Q: What does HSE06 hybrid DFT give for the (100) face of In5Al (space group No. 65) (10.1 Å slab)?
A: The calculated band gap is 0.00 eV.

Task: estimate the HSE06 hybrid DFT result for a thin (001)-oriented layer of Ru2Co3 (approx. thickness: 13 Å, orientation: {110} (parent cubic basis), substitution: Cu for outermost Ru).
Answer: calculated band gap 0.00 eV

Task: estimate the HSE06 hybrid DFT result for Pt5S4 (space group No. 14).
Answer: calculated band gap 0.00 eV

Q: What does HSE06 hybrid DFT give for the (11-20) face of YHfPt4Ga2 (space group No. 187) (6.4 Å slab)?
A: The calculated band gap is 0.00 eV.